- ordered Hf$_{0.5}$Zr$_{0.5}$O$_{2}$ (#7), substitutional magnesium on the hafnium site paired with substitutional yttrium on the hafnium site, ordered arrangement of the alloy atoms: HSE06 hybrid DFT (remark: the host may rearrange around Mg_Hf–Y_Hf(+1); Mg_Hf–Y_Hf can rearrange into a lower defect; another spin is within 0.1 eV) net magnetic moment of the defect with charge +1 2 μ_B
- zinc-blende Si$_{0.5}$Ge$_{0.5}$ (#216), substitutional boron on the silicon site paired with substitutional phosphorus on the silicon site, ordered arrangement of the alloy atoms: HSE06 hybrid DFT (remark: B_Si–P_Si(0) can rearrange into a lower defect) net magnetic moment of the defect with charge 0 0 μ_B
- alpha-quartz SiO2 (P3221), N on O's site next to interstitial H: HSE06 hybrid DFT (remark: N_O–H_i(-2) is lower with its parts further apart) net magnetic moment of the defect with charge -2 0 μ_B
- alpha-alumina, substitutional yttrium on the aluminum site paired with hydrogen at an interstitial site: HSE06 hybrid DFT net magnetic moment of the defect with charge -1 0 μ_B